Compound, Space group, Case, Method, Result
MgS (magnesium sulphide), "P6_3mc, hexagonal", "(10-10)-oriented surface, 3.5 Å film", HSE06@PBE, ionization energy 5.45 eV
InSb (indium(III) antimonide), "Cmcm, orthorhombic", "substitutional tin on the indium site (SnIn) (next to 6 Sb), 1 in 12", DFT-PBE, energy of substitution 0.11 eV
WZrSi2(010) surface, "Pmc2_1, orthorhombic", 10.0 Å film, DFT-PBE, surface energy γ 1.94 J/m^2
C54 titanium digermanide(100) surface, "Fddd, orthorhombic", 6.2 Å film, DFT (r2SCAN), surface energy γ 1.64 J/m^2